DFT results

## monoclinic SnZnAu4 [P2/m]
r²SCAN results
Zn-site Vzz: -4.06 ×10²¹ V/m²
quadrupole asymmetry parameter for zinc: 0.34
Zn NQCC (absolute value): 12.0 MHz
highest ν_NQR(Zn): 3.51 MHz
Sn-site Vzz: -10.9 ×10²¹ V/m²
quadrupole asymmetry parameter for tin: 0.03

## tetragonal VNbO4 [I41md]
r2SCAN+U results
Nb 4d orbital occupancy per atom: 2.5
barycentre of the filled part of the Nb 4d band referenced to the valence band edge Ev: -5.50 eV
V 3d orbital occupancy per atom: 3.1
barycentre of the filled part of the V 3d band referenced to the valence band edge Ev: -2.29 eV
O 2p orbital occupancy per atom: 4.9
barycentre of the filled part of the O 2p band referenced to the valence band edge Ev: -4.18 eV

## orthorhombic antimony(III) selenide
r2SCAN+rVV10 shifted to the HSE06 gap results
refractive index at 589 nm for light polarized along a: 3.98
refractive index along the b axis at 589 nm: 4.21
index of refraction along c at a wavelength of 589 nm: 3.45
experiment: refractive index 5.132 (at 633 nm, crystalline state, ellipsometry), refractive index 4.05 (at 1550 nm, crystalline state, ellipsometry)

## rhombohedral FeCaLi3N3 [R-3]
r²SCAN results
E_form: -0.65 eV per atom

## rhombohedral K3AsO3S [R3c]
r²SCAN results
mn* parallel to the (001) plane: 0.55 m₀
conduction-band effective mass along c: 0.40 m₀

## Ti3BTe [P21/m]
r²SCAN results
unscreened free-carrier plasma energy ħω_p: 2.75 eV
unscreened plasma energy (minimum over polarisation directions): 2.27 eV
ħω of the lowest plasmon: 19.30 eV
total solar absorptance of an opaque surface: 46 %
T_vis of a 10 nm film: 25 %
width of the photon-energy range with hyperbolic dispersion: 0.00 eV

## orthorhombic SnMnMgO4 [Imma]
r2SCAN+U results
volume per atom: 12.0 Å³/atom

## Td-molybdenum(IV) telluride
r2SCAN+rVV10 results
450 nm reflectance: 44 %
550 nm reflectance: 42 %
633 nm reflectance: 40 %
650 nm reflectance: 40 %